With PBEsol, we obtain for Be substituting for Ge in Hf2Ge (space group I4/mcm) (25% Be) a D(E) averaged from about 0.4 eV below to about 0.4 eV above E_F of 0.753 states/eV per atom.
With r2SCAN+SOC, we obtain for Mo substituting for Zr in LaZrN2 (space group R-3m) (1 in 7) a D(E) averaged from about 0.4 eV below to about 0.4 eV above E_F of 0.277 states/eV per atom.
Calculations on an As_S center (site 2 of 3) in trigonal Hf3Ta2S3Se7 (space group P3m1) (1 in every 9 substituted) with r2SCAN+D3(BJ) yield a D(E) averaged from about 0.4 eV below to about 0.4 eV above E_F of 0.331 states/eV per atom.
With r2SCAN+SOC, we obtain for a Pt_Zn^0 center in monoclinic Sr3Pt7Zn2 (space group C2/m) (48-atom host supercell) a D(E) averaged from about 0.4 eV below to about 0.4 eV above E_F of 0.469 states/eV per atom.